Simulation summary

We ran r²SCAN+D3(BJ) on substitutional tantalum on the titanium site in Hf2TiSiC4 (space group P3m1, No. 156) (1/4 substitution) and found that its calculated width of the largest electronic gap close to E_F is 1.107 eV and its calculated occupied-unoccupied gap is 0.000 eV.